Calculated properties

Calculations on In₄PAsSb₂ [P3m1] with DFT (r2SCAN) yield an average volume per atom of 31.1 Å^3/atom.
With DFT (PBEsol), we obtain for AuAg₉InBi [Pm] an average volume per atom of 18.0 Å^3/atom.